Calculated properties

Formula, Symmetry, Case, Method, Remark, Result
TiGe₃O₈, No. 47, "antimony dopant on a germanium site (site 2 of 3), 1 of 9 replaced", DFT-HSE06, "doubtful: the moment doesn't fit the electron count, so bands are partly filled on this k-mesh", computed largest E_g near the Fermi energy 2.424 eV; computed HOMO-LUMO energy gap ΔE_HL 0.000 eV; total spin magnetic moment of the cell 0.748 Bohr magnetons; maximum local spin moment 0.281 Bohr magnetons
Ta₁₇CuN₁₈, No. 160, -, DFT-HSE06, -, electronic DOS in a window of about ±0.4 eV centered on the Fermi energy 0.148 states/eV per atom